[DFT (r2SCAN)] a-InGaZnO4 (low density, 5.53 g/cc), O atom (bonded to 2 In, 1 Ga and 1 Zn; 3.07 Å from the defect) at an O vacancy (charge 0; the missing O was bonded to 2 In and 2 Zn; nearest metals In at 1.6 Å, In at 1.9 Å, Zn at 2.4 Å, Zn at 3.1 Å and Ga at 3.6 Å) (remark: such values missed their lab check; a learned potential made the glass): ¹⁷O quadrupole coupling constant (C_Q) = 4.02 MHz, asymmetry ηQ of the quadrupole coupling tensor = 0.61